DFT results

## antiperovskite Lu3InN (Pm-3m, cubic)
PBEsol results
smallest principal value of the phonon-limited resistivity tensor at 300 K: 21.10 μΩ cm
resistivity anisotropy ρ_max/ρ_min: 1.00
resistivity of a square wire of width 8 nm at 300 K: 47.6 μΩ cm

## ThIrAl (P-62m)
PBEsol results
smallest principal value of the phonon-limited resistivity tensor at 300 K: 28.29 μΩ cm
resistivity anisotropy ρ_max/ρ_min: 1.88
phonon-limited electrical resistivity at 77 K from the Ziman formula: 7.94 μΩ cm
phonon-limited TCR at 300 K: 0.35 % per K
τ_Drude(300 K): 11.5 fs
plasma frequency (PBEsol): 3.22 eV

## Ni3ZnGa2 (P6/mmm)
r²SCAN results
smallest principal value of the phonon-limited resistivity tensor at 300 K: 4.37 μΩ cm
resistivity anisotropy ρ_max/ρ_min: 4.88
ρph(77 K) from Ziman's formula with r2SCAN: 1.46 μΩ cm
temperature coefficient of the phonon-limited resistivity at 300 K in r2SCAN: 0.36 % per K
τ_Drude (300 K, r2SCAN): 18.4 fs
r2SCAN plasma frequency: 5.35 eV

## IrSb (P63/mmc)
r²SCAN results
smallest principal value of the phonon-limited resistivity tensor at 300 K: 20.47 μΩ cm

## KC3 (P-3m1)
PBEsol results
smallest principal value of the phonon-limited resistivity tensor at 300 K: 7.32 μΩ cm
resistivity anisotropy ρ_max/ρ_min: 37.77
resistivity of a square wire of width 8 nm at 300 K: 16.6 μΩ cm

## tantalum monophosphide (TaP) (P-6m2, hexagonal)
PBEsol results
smallest principal value of the phonon-limited resistivity tensor at 300 K: 11.28 μΩ cm
resistivity anisotropy ρ_max/ρ_min: 2.19
phonon-limited electrical resistivity at 77 K from the Ziman formula: 1.99 μΩ cm
phonon-limited TCR at 300 K: 0.407 % per K
τ_Drude(300 K): 60.7 fs
plasma frequency (PBEsol): 2.13 eV

## CeThSi4 (P6/mmm, hexagonal)
PBEsol results
smallest principal value of the phonon-limited resistivity tensor at 300 K: 13.67 μΩ cm
resistivity anisotropy ρ_max/ρ_min: 2.38
phonon-limited electrical resistivity at 77 K from the Ziman formula: 1.94 μΩ cm
phonon-limited TCR at 300 K: 0.41 % per K
τ_Drude(300 K): 18.2 fs
plasma frequency (PBEsol): 3.98 eV

## ZrCo2Si2 (I4/mmm, tetragonal)
PBEsol results
smallest principal value of the phonon-limited resistivity tensor at 300 K: 7.46 μΩ cm
resistivity anisotropy ρ_max/ρ_min: 2.36
resistivity of a square wire of width 8 nm at 300 K: 15.3 μΩ cm